Computed values

At the r2SCAN meta-GGA level, Ta3C2 (space group P-3m1, No. 164) shows an interband ε2 at 3 eV of 15 and an interband ε2 at 5 eV of 11.
At the r2SCAN meta-GGA level, BaScF6 (space group R-3m, No. 166) shows an interband ε2 at 0.5 eV of 7.2, an interband ε2 at 0.75 eV of 1.5, an interband ε2 at 1 eV of 1.1, an interband ε2 at 1.25 eV of 0.33, an interband ε2 at 1.5 eV of 0.13 and an interband ε2 at 2 eV of 0.08.
According to r2SCAN meta-GGA, LaPd6Sb4 (space group P-6m2, No. 187) has an interband ε2 at 3 eV of 11 and an interband ε2 at 5 eV of 7.5.
At the r2SCAN meta-GGA level, Sr2AgO2F2 (space group I4/mmm, No. 139) shows an interband ε2 at 0.5 eV of 0.00, an interband ε2 at 0.75 eV of 0.00, an interband ε2 at 1 eV of 0.00, an interband ε2 at 1.25 eV of 0.01, an interband ε2 at 1.5 eV of 0.10 and an interband ε2 at 2 eV of 0.12.